First-principles data

Compound & System & Functional & Remark & ¹¹⁵In nuclear quadrupole coupling constant (C_Q) [MHz] & Asymmetry ηQ of the quadrupole coupling tensor \\
\hline
amorphous form of InGaZnO4 & In atom (bonded to 6 O; to 5 O without the defect; 2.88 Å from the defect) at interstitial H (charge -1; as a hydroxyl; nearest metals Zn at 2.4 Å, Zn at 2.6 Å, In at 2.8 Å, In at 2.8 Å and In at 2.9 Å) & r2SCAN & such values missed their lab check, which had only other elements; a learned potential made the glass; it may ionize in a larger cell; metals trap two of the electrons, and in HSE06 such forms are almost never as stable as charge +1; the sign means little, as η is near 1 & 262 & 0.99 \\